Simulation summary

At the r2SCAN+rVV10 level, tetragonal (P42/nmc) Hf0.5Zr0.5O2 with Dy on 6.25% of the cation sites and compensating vacancies on 1.56% of the O sites (stress-free, one quasi-random Hf15Zr15Dy2O63 cell) shows a Bader charge of Dy (average) of 2.22 e, a Bader charge of Hf (average) of 2.73 e, a Bader charge of Zr (average) of 2.70 e and a Bader charge of O (average) of -1.36 e.